{"compound": "BaCuMnSe3", "space_group": "P21/m", "method": "r2SCAN", "formation energy [eV per atom]": -1.14}
{"compound": "tetragonal CuInNi2", "space_group": "I4/mmm", "method": "r2SCAN", "formation energy [eV per atom]": -0.07}
{"compound": "RuCu5Zn6", "space_group": "Immm", "method": "r2SCAN", "formation energy [eV per atom]": -0.09}
{"compound": "monoclinic CoGaLa5", "space_group": "C2/c", "method": "r2SCAN", "formation energy [eV per atom]": -0.15}
{"compound": "tetragonal AsCsK2S4", "space_group": "I-42m", "method": "r2SCAN+rVV10", "formation energy [eV per atom]": -1.01}
{"compound": "trigonal Bi2CaSr2", "space_group": "P-3m1", "method": "r2SCAN+rVV10", "formation energy [eV per atom]": -1.04}
{"compound": "triclinic ClFLi", "space_group": "P-1", "method": "r2SCAN+rVV10", "formation energy [eV per atom]": -2.10}
{"compound": "orthorhombic EuNaO4V", "space_group": "Cmcm", "method": "r2SCAN", "formation energy [eV per atom]": -2.81}
{"compound": "monoclinic AcCa2Se4Tl", "space_group": "P2/m", "method": "r2SCAN+rVV10", "formation energy [eV per atom]": -1.93}
{"compound": "tetragonal CaCo4Ga8", "space_group": "I4/mmm", "method": "r2SCAN", "formation energy [eV per atom]": -0.24}
{"compound": "orthorhombic AuLaSnTe3", "space_group": "Cmcm", "method": "r2SCAN+rVV10", "formation energy [eV per atom]": -0.81}
{"compound": "monoclinic BiO6PoSr2", "space_group": "P2_1/c", "method": "r2SCAN", "formation energy [eV per atom]": -1.96}
{"compound": "monoclinic Mn3P4V", "space_group": "Pm", "method": "r2SCAN", "formation energy [eV per atom]": -0.64}
{"compound": "orthorhombic F3La", "space_group": "Pnma", "experiment": "F3La (P-3c1): formation enthalpy -1732 kJ/mol, or -4.488 eV/atom", "method": "r2SCAN", "formation energy [eV per atom]": -4.50}
{"compound": "tetragonal ErMoO6Pa", "space_group": "P4_2nm", "method": "r2SCAN", "formation energy [eV per atom]": -3.22}
{"compound": "Ba3CuTa2O9", "space_group": "C2/m", "method": "r2SCAN", "formation energy [eV per atom]": -2.96}
{"compound": "rhombohedral CsGa7", "space_group": "R-3m", "method": "r2SCAN", "formation energy [eV per atom]": -0.16}
{"compound": "cubic As12CaRh4", "space_group": "Im-3", "method": "r2SCAN", "formation energy [eV per atom]": -0.54}
{"compound": "cubic Cu4PdTi", "space_group": "F-43m", "method": "r2SCAN", "formation energy [eV per atom]": -0.21}
{"compound": "tetragonal Bi2HfMgNi2", "space_group": "I-42d", "method": "r2SCAN", "formation energy [eV per atom]": -0.36}
{"compound": "monoclinic AcO5TaZn", "space_group": "C2/c", "method": "r2SCAN", "formation energy [eV per atom]": -3.02}
{"compound": "tetragonal Al3In4MgSr2", "space_group": "P-4m2", "method": "r2SCAN", "formation energy [eV per atom]": -0.35}
{"compound": "UBr2F", "space_group": "R3m", "method": "r2SCAN+rVV10", "formation energy [eV per atom]": -2.53}
{"compound": "CaY3Fe", "space_group": "Pm-3m", "method": "r2SCAN", "formation energy [eV per atom]": 0.17}
{"compound": "tetragonal Rh2Zr3", "space_group": "P4/mmm", "method": "r2SCAN", "formation energy [eV per atom]": -0.66}
{"compound": "monoclinic Cs3S3Sn", "space_group": "C2/c", "method": "r2SCAN+rVV10", "formation energy [eV per atom]": -1.27}
{"compound": "orthorhombic LaMg6Zn6", "space_group": "Immm", "method": "r2SCAN", "formation energy [eV per atom]": -0.20}
{"compound": "trigonal BaO8SbV2", "space_group": "P-3", "method": "r2SCAN+U", "formation energy [eV per atom]": -2.37}
{"compound": "monoclinic HO3V", "space_group": "P2_1/m", "method": "r2SCAN+rVV10", "formation energy [eV per atom]": -2.06}
{"compound": "hexagonal InPdTi", "space_group": "P6_3/mmc", "method": "r2SCAN", "formation energy [eV per atom]": -0.50}
{"compound": "monoclinic Cs2PoSe2Sn", "space_group": "C2/m", "method": "r2SCAN+rVV10", "formation energy [eV per atom]": -0.98}
{"compound": "cubic Np3O12RbTl4", "space_group": "Im-3m", "method": "r2SCAN", "formation energy [eV per atom]": -2.24}